compound & space group & case & functional & mean distance to the nearest neighbour [Å] & distance between the film's outermost nuclei [Å] & shortest distance between two atoms [Å] \\
\hline
monoclinic AlGaS$_2$Se & Cm & (010)-oriented surface, 7.5 Å thick layer & HSE06 & 2.250 & 6.837 & 2.165 \\